DFT results

With MS-B86bl, we obtain for the Cu_{Al} defect in Al3Fe2Si (space group Fd-3m) (1 in 12) a density of electronic states g(E) within roughly 0.4 eV on either side of the Fermi level of 0.532 states/eV per atom.
With r2SCAN meta-GGA, we obtain for the Ge_{Al} defect in AlAu (space group P-6m2) (1 in 12) a density of electronic states g(E) within roughly 0.4 eV on either side of the Fermi level of 0.266 states/eV per atom.
With r2SCAN+rVV10, we obtain for the Ag_{Rh}^× defect (site 2 of 3) in AgRh4Sn3Sr2 (space group P-4m2) (30-atom cell) a density of electronic states g(E) within roughly 0.4 eV on either side of the Fermi level of 0.477 states/eV per atom.
Calculations on the V_{As}^× defect (site 3 of 3) in As4La2Pt3Ru (space group P-4m2) (30-atom cell) with r2SCAN meta-GGA yield a density of electronic states g(E) within roughly 0.4 eV on either side of the Fermi level of 0.511 states/eV per atom.